Calculated properties

Calculations on an O atom (bonded to 2 Si at 1.64 Å with an angle of 154°; 3.8 Å from the defect's centre; 0.3 Å into the Si from the interface) at a Si dangling bond (backed by three Si, a model of the Pb1 centre) with added S (charge -1; at the interface) in a stack of SiO$_{2}$-on-silicon system with (001) substrate orientation with HSE06 ΔSCF (remark: atoms' shifts narrowly missed their lab check; one small model of the interface) yield a ΔBE (O 1s, same atom, with defect minus without) of -0.54 eV.
Calculations on Si-site Co in beta-silicon carbide (spin magnetic moments of 1 and 2 μB in charge states 0 and -1, respectively, metastable in charge state -1) with HISS (remark: such values missed their lab check) yield a photon energy of vertical emission on electron capture at charge 0, if radiative of 0.92 eV, a vertical defect-to-conduction-band transition energy, initial charge -1 of 1.60 eV, a vertical emission energy for recombination of a valence band hole with the defect in charge state -1 of 1.15 eV and a vertical optical ionization energy, hole to the valence band, initial charge state 0 of 1.83 eV.
Calculations on the gas-phase abstraction Pt(CH3)3Cp + F → Pt(CH2)(CH3)2Cp + HF with ωB97X-D3(BJ) yield a length of the reacting C–H bond in the first reactant of 1.10 angstrom, a BO_Mayer(C–H) of the reacting bond in reactant 1 of 0.94, a Hirshfeld partial charge on the Pt atom of the first reactant of 0.49 e and a q$_{Hirshfeld}$(C) at the reaction site in the first reactant of -0.22 e.
With LAK on r2SCAN geometries, we obtain for an O atom (bonded to 2 In and 2 Ga; to 1 In and 2 Ga without the defect; 2.00 Å from the defect) at an O vacancy with one H 3.6 Å away (charge -1; as H on metal; the missing O was bonded to 1 In and 2 Ga; the metals nearest to the vacant site are In at 1.5 Å, Ga at 1.7 Å, In at 2.5 Å, Ga at 3.0 Å and Ga at 3.3 Å) in non-crystalline In-Ga oxide of metal composition In:Ga = 1:2 (remark: such values missed their lab check; a learned potential made the glass; metals trap two of the electrons, and in HSE06 such forms are almost never as stable as charge +1) a C_Q(¹⁷O) of -2.91 MHz.
With CCSD(T)//ωB97X-D3(BJ), we obtain for the gas-phase reaction SiH$_{2}$(N(CH$_{3}$)$_{2}$)(NH$_{2}$) + NH$_{3}$ → SiH(N(CH$_{3}$)$_{2}$)(NH$_{2}$)$_{2}$ + H$_{2}$ (remark: the same calculation in ωB97M-V missed its lab check on activation energies) a Δ‡H at 298 K (singlet PES, referenced to separated reactants) of 137.9 kJ/mol.
Calculations on a surface O atom (bonded to H and Hf, and to Ta of the adsorbate; donating an H bond to O; 0.6 Å above the adsorbate-free surface's top heavy atom) beside reacted Ta(NtBu)(NEt2)3 (turned into C16H40N4Ta (with H from the slab, on O)) on hydroxylated monoclinic HfO2(-111), with 2.3 terminal OH and 2.3 bridging OH per nm² (coverage 0.57 per nm²) with r2SCAN ΔSCF on r2SCAN+rVV10 geometries (remark: its lab check passed, but had no case like this; other products may be lower) yield an O 1s BE (vs. E$_{vac}$ of the adsorbate-free surface, one-point calibration to experiment) of 535.96 eV, an O 1s chemical shift referenced to the substrate's own O 1s line of 0.76 eV, an O 1s BE shift from the substrate line (initial-state part only) of 0.02 eV and a final-state term of ΔE$_{B}$(O 1s) relative to the substrate peak of 0.74 eV.
With r²SCAN, we obtain for interstitial Cl in a non-crystalline In-Ga-Zn mixed oxide (In:Ga:Zn = 1:2:1 by moles of metal) (remark: a learned potential made the glass; not checked against measurements; a lower hop is often missed; one hop doesn't show how mobile it is) a site-to-site σ of the lowest single-hop barrier, Cl moving in charge state -1 of 0.92 eV.
Calculations on one Br atom on free-standing graphene with a divacancy whose 4 rim atoms are replaced by N and O in turn with r2SCAN+rVV10 (remark: bonds of the sheet break open; the atom probably desorbs more easily than it passes) yield a zero-point energy correction to the permeation barrier from the adsorption site of 0.02 eV.
With HSE06 on r2SCAN geometries, we obtain for an O atom (bonded to 1 In, 1 Ga and 1 Zn at 1.82 to 2.17 Å) in amorphous indium gallium zinc oxide with an atomic ratio of In:Ga:Zn = 1:3:6 (pristine structure from quench run 8) (remark: such values missed their lab check; a learned potential made the glass) a C_Q(¹⁷O) of 5.55 MHz.
Calculations on a Ga atom (bonded to 4 O at 1.79 to 1.93 Å) in amorphous In-Ga-Zn oxide (In:Ga:Zn = 3:2:1) (defect-free, quenched sample 6) with r²SCAN (remark: such values missed their lab check; a learned potential made the glass) yield a gallium-71 quadrupolar coupling C_Q of 20.8 MHz and an electric field gradient asymmetry parameter of 0.54.
Calculations on a Ga atom (bonded to 4 O; 3.19 Å from the defect) at interstitial H (charge -1; as H on metal; nearest metals In at 1.8 Å, Zn at 2.0 Å, In at 2.6 Å, Ga at 3.0 Å and Ga at 3.2 Å) in amorphous indium gallium zinc oxide with an atomic ratio of In:Ga:Zn = 4:1:1 with LAK on r2SCAN geometries (remark: such values missed their lab check; a learned potential made the glass; usually not the lowest form at this charge) yield a gallium-71 quadrupolar coupling C_Q of 11.4 MHz.
With HSE06, we obtain for H_i near the Al$_{2}$SiO$_{5}$/GaN(0001) interface (3.9 Å into the GaN from interface 1, the Ga face, (0001), of GaN against Al2SiO5, bonded to 1 N at charge +1, bonded to 3 Ga at charge -1, Fermi level at the VBM of GaN, against H2 molecules) (remark: one site in one model; the H stays a proton, with its electrons on the stack's own atoms; not checked against measurements) a defect formation energy E$_{f}$ for q = 0 of 2.76 eV.
Calculations on an F atom (bonded to C; one of 6 alike) of intact adsorbed hexafluoroacetylacetone (enol) on (111) face of TiN with NH filling all positions of the missing next nitrogen layer (surface coverage 1.08 nm⁻²) with RPBE ΔSCF on r2SCAN+rVV10 geometries (remark: not checked against measurements; an idealized termination; a bond of the surface opens) yield a core-level F 1s binding-energy shift (relative to F bonded to C in gaseous Hhfac, a mean over 6 such atoms, after adding the adsorbate-free surface's work function) of -3.86 eV.
Calculations on the reaction Mg-O-H* + ZrCl4 → Mg-O-ZrCl3* + HCl (next cycle's ligand exchange; following O-H* + MgCp2 → O-Mg(C5H5)* + CpH and then O-Mg(C5H5)* + H2O → O-Mg(OH)* + CpH; the grafted Mg is bonded to two O and one OH of the surface) on α-cristobalite SiO$_{2}$(101) surface with 4.9 single silanol groups/nm² (1.63 nm² supercell) with rev-vdW-DF2//r2SCAN+rVV10 (remark: not checked against measurements; the reference surface relaxed to a lower form; the starting fragment isn't quite the equation's; the surface rearranged as it relaxed) yield a reaction energy from separated reactants to separated products of -0.13 eV.
With HSE06, we obtain for S on N's site next to Zr on Al's site in wurtzite AlN [P63mc] (charge -1, spin 1/2, about C1 symmetry, nucleus: Al with 4 N at 1.83 to 1.91 Å, 3.12 Å from the atom with the most spin) (remark: the ground state is unsure; the isotropic part lacks core polarization) a ²⁷Al Fermi contact coupling A$_{iso}$ of 9.34 MHz and a b(²⁷Al) = (A$_{∥}$ − A$_{iso}$)/2 of 1.01 MHz.
With r2SCAN+rVV10//rev-vdW-DF2, we obtain for the reaction HCOOH* → HCO* + OH* on Ru(0001) precovered with 1.3 hfac per nm² (1.59 nm² cell, hfac: hexafluoroacetylacetonate) (remark: the same calculation in rev-vdW-DF2 missed its lab check on clean surfaces' barriers; any barrier to entering the layer is left out) an E$_{TS}$ relative to the gas-phase reactant of -0.93 eV.
With ωB97M-V/C-PCM//B3LYP-D4, we obtain for the aqueous cleavage of the Si-O bond of SiF2-O in the ring SiF2O(SiH2O) (a cluster model of strained SiO2) by F⁻ (3 further explicit waters, etchant at 1 mol/L, associative path) (remark: this method missed its lab check; the change with temperature is unreliable; rough, as its top isn't a saddle) a log10(k$_{Eyring}$/s⁻¹) per bond at 80 °C with 1 mol/L etchant of 5.8.
Calculations on the band of the Si-Ge stretch of GeH2 bonded to C and Si (mixed with the motion of the slab's own bonds; rock of GeH2 bonded to C and Si; one mode per cell) at the reacting site after the step GeH3CH3(g) → GeH2CH3* + H* (at the two atoms of one dimer (bare Si and bare Si)) on (2×1) reconstruction of clean Si(001) (cell area 2.4 nm²) with rev-vdW-DF2 (remark: the product may have lower forms) yield a d$_{avg}$ of the bonds involved in the stretching mode of 2.396 angstrom.
Calculations on the aqueous conversion of [VO(NH3)(OH)(H2O)3]⁺ (distorted octahedral, doublet) to [VO(NH3)(OH)(H2O)2]⁺ (trigonal bipyramidal, doublet) (balanced by liquid water) with r2SCAN-D4/SMD//B3LYP-D4 with no outer waters (remark: not checked against measurements) yield a standard Gibbs free energy change at 25 °C of 2.1 kJ/mol.
With r²SCAN, we obtain for a Zn atom (bonded to 4 O; 3.18 Å from the defect) at interstitial H (charge +1; as a hydroxyl; nearest metals Zn at 2.3 Å, Zn at 2.4 Å, Zn at 2.6 Å, Zn at 2.7 Å and Zn at 2.8 Å) in non-crystalline In-Zn oxide of metal composition In:Zn = 1:5 (remark: not checked against measurements; a learned potential made the glass; includes a lasting rearrangement of the glass; without the cell's charged background, about 0.2 eV higher per unit of positive charge; with the core hole its sign may differ) an initial-state Zn 1s core-level shift (CLS) from the mean Zn binding energy in the defect-free film of -0.16 eV and a Zn 1s BE shift (initial state only, same atom, defective minus pristine) of 0.00 eV.
With HSE06, we obtain for defect complex of an oxygen vacancy and an added hydrogen atom near the a-SiO$_{2}$/a-InGaZnO$_{4}$ heterointerface (d$_{int}$ = 1.5 Å (in a-SiO$_{2}$, from interface #2)) (remark: one site in one model; the passivant doesn't stay bonded at the defect) a net spin magnetic moment in charge state +3 of 0.00 μ_B, a minimum bond length at the H atom (H–O bond), charge state +3 of 0.978 angstrom and an intrinsic atomic orbital charge, H atom, q = +3 of 0.40 e.
Calculations on vanadium (V, which isn't a vacancy) on Al's site in alpha-Al2O3 [R-3c] (in its lowest form at each charge) with r²SCAN (remark: the supercell may bias an open shell's anisotropy; not checked against measurements) yield a lowest principal value of the force dipole tensor at defect charge q = 0 (positive when it dilates the crystal) of 6.3 eV, an intermediate principal elastic dipole component, charge 0 (sign convention: positive = expansive) of 7.4 eV and a P$_{1}$ in the 0 charge state (elastic dipole principal values ordered P$_{1}$ ≥ P$_{2}$ ≥ P$_{3}$, positive for dilatation of the crystal) of 7.4 eV.
Calculations on the reaction RuCl4* → RuCl3* + Cl* on Ru/Si-terminated CsCl-type RuSi(110) precovered with 7.2 CH3 per nm² (0.97 nm² cell) with harmonic transition-state theory on rev-vdW-DF2 (remark: this method missed its lab check on clean surfaces' barriers; the saddle has no imaginary mode on a rigid slab; the surface itself rearranges; the layer rearranges into a higher form than its reference, and a lower one may exist; may be too fast, as any rise to the separated fragments isn't counted) yield a log10 of the reactive sticking coefficient at 300 °C, neglecting site blocking by the layer of 0.0.
Calculations on an In atom (bonded to 5 O; to 6 O without the defect; 2.12 Å from the defect) at an O vacancy (charge 0; the missing O was bonded to 4 In; nearest metals In at 2.0 Å, In at 2.1 Å, In at 2.3 Å, In at 2.8 Å and In at 3.4 Å) in amorphous In2O3 with LAK on r2SCAN geometries (remark: such values missed their lab check, which had only other elements; a learned potential made the glass; the structure isn't a minimum in HSE06; it may ionize in a larger cell) yield a QCC C_Q for In-115 of -98 MHz.
Calculations on an adsorbed Ti monomer on Rh(111) stretched biaxially by 1.5% with r2SCAN+rVV10 (remark: not checked against measurements; the slab's magnetism may be an artefact) yield an E$_{a}$ for hopping along the fast-diffusion direction of 0.319 eV.
Calculations on Ag on Zn's site next to Na on Zn's site in wurtzite ZnO [P63mc] (charge 0, spin 1, about Cs symmetry, nucleus: Zn with 4 O at 1.95 to 2.02 Å, 3.25 Å from the atom with the most spin, mean of 2 alike) with DD-PBE0 on HSE06 geometries yield an eQV_zz/h (⁶⁷Zn) of 13.0 MHz and an atomic spin population (Voronoi partitioning) of 0.004 electrons.
With PBEsol ΔSCF on r2SCAN+rVV10 geometries, we obtain for a Hf atom (bonded to 4 N, and to Si and Ni of the surface) of intact adsorbed Hf(NMe2)4 on clean NiSi(010) (Pnma setting, b the shortest axis) (surface coverage 0.44 nm⁻²) (remark: not checked against measurements; the thin slab distorts; the surface is metastable, as it has a lower form; partly dissociated, with a bond stretched by over 18%; less sure for a transition metal in a compound) a ΔBE Hf 4f7/2 + φ (ref. Hf bonded to 4 N in gaseous Hf(NMe2)4, φ of the adsorbate-free surface) of 0.42 eV.
Calculations on an O atom (bonded to 1 Ga and 2 Zn; 3.58 Å from the defect) at an O vacancy (charge 0; the missing O was bonded to 3 Ga and 1 Zn; nearest metals Ga at 1.4 Å, Ga at 1.8 Å, Zn at 2.6 Å, Ga at 2.8 Å and Ga at 3.5 Å) in non-crystalline Ga-Zn oxide of metal composition Ga:Zn = 5:1 with HSE06 on r2SCAN geometries (remark: such values missed their lab check; a learned potential made the glass; includes a lasting rearrangement of the glass) yield a C_Q(¹⁷O) of 5.22 MHz.
Calculations on a single interstitial Mo atom in a-Na$_{2}$Si$_{2}$O$_{5}$ (Fermi level in the centre of the gap) with r²SCAN (remark: not checked against measurements; a learned potential made the glass; a higher charge may be more stable) yield an equilibrium charge state of 2 e.
With rev-vdW-DF2, we obtain for AlCpI2 adsorbed on Al-terminated Ni2Al3(10-11) (remark: this method missed its lab check on binding energies; an adsorbate's ring lies on the surface, and has nearly left its metal; some starts fell apart, so it may be short-lived) a Gibbs free energy change on adsorption (harmonic) at 200 °C and 10 Pa of -1.36 eV, a Gibbs free energy change on adsorption (harmonic) at 300 °C and 10 Pa of -1.05 eV and a Gibbs free energy change on adsorption (harmonic) at 400 °C and 10 Pa of -0.74 eV.
With r²SCAN, we obtain for O-site N in zircon-type hafnium silicate (spin magnetic moments of 1 and 0 μB in charge states +2 and +1, respectively, metastable in charge state +2) (remark: one charge is never the lowest (negative U); the same atoms are lower as another defect; the spin is unsure; from an extrapolated curve; such barriers missed their lab check, and real ones can be far lower) a height of the crossing point above the initial-state minimum in the configuration coordinate diagram, hole capture at q = +1 of 0.21 eV and a Marcus barrier height for hole trapping at the defect with charge +1 of 0.22 eV.
Calculations on a single Cr adatom on Ir(100) with PBEsol (remark: the same calculation in r2SCAN+rVV10 missed its lab check on barriers; functionals disagree on its spin) yield an E$_{a}$ for hopping along the fast-diffusion direction of 0.886 eV.